formula  symmetry  case  functional  remark  result
atomic O on the stepped Ir(211) surface  -  9.6 O/nm² adlayer (7 per cell), weakest-bound atom in its most stable position, in the presence of the other adatoms  rev-vdW-DF2  -  vibrational frequency of O in the fixed host (lowest of three modes) 218 cm⁻¹; vibrational frequency of O in the fixed host (middle of three modes) 387 cm⁻¹; vibrational frequency of O in the fixed host (highest of three modes) 542 cm⁻¹
4H-carborundum  P6₃mc  Se_C, ground-state configuration in each charge state  r2SCAN  not checked against measurements  relaxation volume (charge 0) 14.9 Å³; slope of the formation energy with tensile biaxial strain in the (001) plane (charge 0) -410 meV/%; slope of the formation energy with tensile strain under uniaxial stress along [100] (charge 0, minimum over orientations) -177 meV/%; slope of the formation energy with tensile strain under uniaxial stress along [100] (charge 0, maximum over orientations) -138 meV/%
polar orthorhombic (Pca21) Hf0.5Zr0.5O2  -  (101) film at 0% biaxial strain, one quasi-random Hf16Zr16O64 cell, single domain, axis 1 the long one and 3 along the polarization as counted from fluorite  LDA  not checked against measurements  elastic constant C44 92 GPa; elastic constant C55 98 GPa; elastic constant C66 138 GPa
oxidative addition reaction RhCl(CO) + H₂ → RhH₂Cl(CO) in the gas phase  -  -  transition-state theory with Eckart tunneling on ωB97M-V//ωB97X-D3(BJ)  this method missed its lab check on rates; spin-contaminated; needs a change of spin, so may be far slower; may be far slower at low pressure  log10 of the reaction probability per collision (100 °C, singlet path, high-pressure limit) -2.9; log10 of the reaction probability per collision (200 °C, singlet path, high-pressure limit) -2.3; log10 of the reaction probability per collision (300 °C, singlet path, high-pressure limit) -1.8; log10 of the reaction probability per collision (400 °C, singlet path, high-pressure limit) -1.5
first intermediate in the aqueous cleavage of the B-N bond of B(OH)2-NHB(NH2)2 (a cluster model of boron nitride) by acid hydrolysis with H3O⁺  -  3 further explicit waters, etchant at 1 mol/L, associative path; at this point: adduct  B3LYP-D4/C-PCM  -  B-N distance (bond to the leaving group) 1.629 Å
gas-phase dissociation WCpH2 → WH2 + Cp  -  -  r2SCAN-D4//ωB97X-D3(BJ)  not checked against measurements; a ground state's spin is unsure  bond dissociation energy at 0 K 4.02 eV
Ti,C-codoped wurtzite AlN with 4.17% of the cation sites occupied by Ti and 4.17% of the anion sites by C  -  zero external stress, random alloy modelled by one Al₄₆Ti₂C₂N₄₆ SQS  r2SCAN+rVV10  not checked against measurements  lattice constant a 3.122 Å; lattice constant c 4.972 Å
wurtzite ZnO alloyed with Mg at 50% of the cation sites  -  Zn₂₄Mg₂₄O₄₈ SQS (one configuration), (0001) film strained biaxially by -1%, homogeneous +P to -P or reverse switching through the layered hexagonal structure  PBEsol  -  spontaneous polarization (half the charge switched along c) 85.1 μC/cm²
hexagonal lanthanum sesquioxide  P3̄m1  (Ge_La + Hᵢ) complex, ground-state configuration in each charge state  DD-r2SCAN  not checked against measurements  lowest principal value of the elastic dipole (positive if it expands the crystal) (charge +2, Fermi level at the valence band top) -6.9 eV; middle principal value of the elastic dipole (positive if it expands the crystal) (charge +2, Fermi level at the valence band top) -4.6 eV; highest principal value of the elastic dipole (positive if it expands the crystal) (charge +2, Fermi level at the valence band top) 8.0 eV
an isolated pair of neutral He and Br atoms  -  lowest electronic state found, relative to the separate atoms  scalar-relativistic LDA  not checked against measurements  interaction energy (0.07 Å apart) 8451.5 eV; interaction energy (0.1 Å apart) 4950.9 eV; interaction energy (0.125 Å apart) 3447.1 eV; interaction energy (0.15 Å apart) 2503.8 eV; interaction energy (0.2 Å apart) 1431.5 eV; interaction energy (0.25 Å apart) 890.0 eV
sublimation 1/3 In3(C2H6Sb)3(Me)6(s) → InC4H12Sb(g) (C2H6Sb has SMILES [CH3][Sb-][CH3])  -  4 formula units per primitive cell of the P21/c molecular crystal  PBE0-D4//rev-vdW-DF2  the same calculation in rev-vdW-DF2 missed its lab check on differences between like compounds  static sublimation energy (no vibrations) 145.0 kJ/mol; sublimation enthalpy at 298 K 137.9 kJ/mol
amorphous 5:1:3 indium-gallium-zinc oxide  -  O atom (bonded to 3 In and 1 Zn; 2.77 Å from the defect) (the 3rd highest in coupling of 3 such) at interstitial H (charge -1; as H on metal; nearest metals In at 2.0 Å, In at 2.0 Å, Zn at 2.4 Å, Zn at 2.8 Å and In at 3.6 Å)  LAK on r2SCAN geometries  such values missed their lab check; a learned potential made the glass; usually not the lowest form at this charge  quadrupole coupling C_Q of ¹⁷O -2.37 MHz
gas-phase dissociation CF3C≡CH → CF3CC + H  -  parent molecule: 3,3,3-trifluoropropyne  CCSD(T)//ωB97X-D3(BJ)  not checked against measurements  bond dissociation energy at 0 K 5.76 eV
monoclinic (P21/c) ZrO2 with In on 6.25% of the cation sites and compensating vacancies on 1.56% of the O sites  -  clamped to the polar phase's (001) plane at 0% biaxial strain, in its own lowest orientation, one quasi-random Zr30In2O63 cell  r2SCAN+rVV10  -  density 5.904 g/cm³; effective polar phonon frequency 347 cm-1
amorphous In-Ga-Zn oxide (In:Ga:Zn = 1:2:1)  -  In atom (bonded to 5 O; 3.52 Å from the defect) at an O vacancy (charge +2; the missing O was bonded to 1 In and 2 Ga; nearest metals Ga at 2.0 Å, In at 2.4 Å, Ga at 2.6 Å, Zn at 2.6 Å and In at 3.2 Å)  HSE06 on r2SCAN geometries  such values missed their lab check, which had only other elements; a learned potential made the glass; includes a lasting rearrangement of the glass  quadrupole coupling C_Q of ¹¹⁵In 141 MHz
amorphous SiO₂ with an orthorhombic Hf₀.₅Zr₀.₅O₂(100) overlayer  -  O atom (bonded to 2 Hf at 2.11 to 2.27 Å and 2 Zr at 2.15 to 2.22 Å; 2.5 Å from the defect's centre; 5.0 Å into the orthorhombic Hf0.5Zr0.5O2 from the interface) at an O vacancy (charge 0; 5.7 Å into the orthorhombic Hf0.5Zr0.5O2 from the interface) in a stack  r2SCAN ΔSCF on HSE06 geometries  atoms' shifts narrowly missed their lab check; one small model of the interface; the alloy is an ordered stand-in  core-level O 1s binding-energy shift (relative to the same atom without the defect) 0.05 eV
gas-phase reaction MoCl5 + Si(OH)(OSiH3)3 → Mo(OH)Cl4 + SiCl(OSiH3)3  -  second reactant: a molecular model of a lone silanol; surface modeled: silica  transition-state theory with Eckart tunneling on r2SCAN-D4//ωB97X-D3(BJ)  not checked against measurements  log10 of the rate constant in cm³ molecule⁻¹ s⁻¹ (100 °C, high-pressure limit) -24.2; log10 of the rate constant in cm³ molecule⁻¹ s⁻¹ (200 °C, high-pressure limit) -22.9; log10 of the rate constant in cm³ molecule⁻¹ s⁻¹ (300 °C, high-pressure limit) -21.9; log10 of the rate constant in cm³ molecule⁻¹ s⁻¹ (400 °C, high-pressure limit) -21.3
formation of SiN(CH₃)₂* and an adsorbed hydrogen atom from SiHN(CH₃)₂* on silicon-terminated C49-type TiSi₂(021) (Miller indices for a < c < b)  -  -  harmonic transition-state theory on rev-vdW-DF2  this method missed its lab check on barriers  log10 of the forward rate constant in s⁻¹ (200 °C) 11.1; log10 of the forward rate constant in s⁻¹ (300 °C) 11.8; log10 of the forward rate constant in s⁻¹ (400 °C) 12.2; log10 of the backward rate constant in s⁻¹ (300 °C, per site at unit coverages) 7.1
amorphous SiO₂ with 4.1×10¹⁴ OH/cm²  -  tetrakis(dimethylamido)zirconium adsorbed on a full inhibitor layer of bis(dimethylamino)dimethylsilane (bound by SiMe2(NMe2)2 + H* → SiC4H12N* + C2H7N; 2.1 per nm²), less one molecule per cell,, 1.45 nm² surface unit cell, gas-phase pressure of 10 Pa  transition-state theory on r2SCAN+rVV10  not checked against measurements; one patch of a glass that a learned potential made; the reference layer relaxed to a lower form; the slab has a lower form; with estimated vibrations  log10 of the equilibrium fractional coverage by the intact molecule, ignoring reactions (250 °C) -8.5
interstitial H near the a-HfO₂/a-InGa₃Zn₂O₈ interface  -  3.3 Å into the amorphous InGa3Zn2O8 from interface 2, bonded to 1 O at charge +1, bonded to 1 O at charge -1, Fermi level at the VBM of amorphous InGa3Zn2O8, against H2 molecules  r2SCAN  one site in one model; includes a wider rearrangement of the stack; not converged with the cell's size; its depth differs with its charge; not checked against measurements  formation energy (charge +1) -2.48 eV
hydroxylated wurtzite ZnO(0001), with 5.6 bridging OH per nm²  -  N atom (in C6H18HfN3; bonded to 2 C and Hf) of the adsorbed product of the step O-H* + Hf(NMe2)4 → O-Hf(NMe2)3* + HNMe2, coverage 0.92 per nm²  r2SCAN ΔSCF on r2SCAN+rVV10 geometries  its lab check passed, but had no case like this; the slab has an unscreened polarization field; the slab's own field lowers the top's lines by roughly 0.2 eV against the substrate's; the product may have lower forms  core-level N 1s binding energy (from the vacuum level of the adsorbate-free surface, calibrated to one measured line) 401.09 eV
V₃PN  Cmcm  -  r2SCAN  not checked against measurements  ballistic conductance per area (across the (111) plane) 0.705 ×10¹⁵ S/m²; ballistic conductance per area (mean over all planes) 0.650 ×10¹⁵ S/m²
HfO₂/SiO₂:N/Si(001)  -  O atom (bonded to 2 Si at 1.65 to 1.71 Å with an angle of 142°; 2.9 Å from the defect's centre; 1.2 Å into the amorphous SiO2 from the Si/SiO2 interface at the channel's upper face) at a Si dangling bond (backed by three Si) (charge 0; spin moment 1 μB; 1.1 Å into the Si from the Si/SiO2 interface at the channel's upper face) in a stack  HSE06 ΔSCF  atoms' shifts narrowly missed their lab check; one small model of the interface; the mean of any spin-split line  core-level O 1s binding-energy shift (relative to the same atom without the defect) -0.06 eV
lithium aluminide  Fd3̄m  V_Al  RPBE + defect scattering theory  not checked against measurements; may not be converged with the cell's size; a host atom left its site as it relaxed  residual resistivity in the dilute limit 60.9 μΩ cm per at.%